At the LAK with a full core hole on r2SCAN geometries level, an O atom (neighbours Ga at 1.79 Å (which has 4 O), Zn at 1.87 Å (4 O), In at 2.15 Å (5 O)) in low-density non-crystalline InGaZnO₄ (mass density 5.24 g/cm³) (defect-free, melt-quenched sample 6, broadened by 1 eV, energy scale aligned to the experimental peak of ZnO) (remark: such values missed their lab check; a learned potential made the glass) shows an onset energy of the oxygen K-edge NEXAFS spectrum at the 0.25 Mb level of 532.19 eV, a center of gravity of the O K-edge absorption from 528 to 548 eV of 538.72 eV, an O K-edge XANES peak energy (peak 1 of 3) of 535.1 eV, an O K-edge XAS peak position (peak 2 of 3) of 538.9 eV and an oxygen K-edge NEXAFS peak position (3rd peak out of 3) of 544.3 eV.